PBE0 gives a C–Li defect pair (C_O–Liᵢ) in monoclinic hafnium(IV) oxide [P2₁/c, monoclinic] (remark: C_O–Li_i(+5) may not be converged) a complex binding energy ((C_O–Liᵢ)⁵⁺ from C_O⁴⁺ + Liᵢ¹⁺, energy released on pairing) of -0.46 eV.